Computed values

Formula; Space group; Case; Method; Remark; Result
3C-SiC; F-43m; vacancy of C next to a vacancy of Si, 3C polytype, charge -1, spin 1/2, about Cs symmetry, nucleus: C with 4 Si at 1.88 to 1.91 Å, 2.94 Å from the atom with the most spin, mean of 2 alike; HSE; -; "isotropic ¹³C hyperfine coupling constant 16.6 MHz; b(¹³C) (where A∥ = a + 2b) 3.70 MHz; spin-up minus spin-down electron count in the atom's Voronoi cell 0.034 electrons; local s-channel spin population (PAW-sphere projection) 0.003 electrons; site-projected net spin of p character (PAW sphere) 0.019 electrons"
C; Fd-3m; vacancy of C next to a vacancy of C, charge +1, spin 1/2, about Cs symmetry, nucleus: C with 3 C at 1.49 to 1.51 Å, 3.1 Å from the atom with the most spin; DD-PBE0 on HSE06 geometries; may be spin-contaminated; "isotropic ¹³C hyperfine coupling constant -54.6 MHz; b(¹³C) (where A∥ = a + 2b) -21.1 MHz; spin-up minus spin-down electron count in the atom's Voronoi cell -0.207 electrons"
alpha-alumina; -; H-C pair (H_i–C_Al), charge +1, spin 1/2, about C1 symmetry, nucleus: C with 3 O at 1.38 to 1.40 Å, part of the defect and with the most spin; DD-PBE0 on HSE06 geometries; this charge is never the stable one; "isotropic ¹³C hyperfine coupling constant 433 MHz; b(¹³C) (where A∥ = a + 2b) 79.6 MHz; spin-up minus spin-down electron count in the atom's Voronoi cell 0.679 electrons"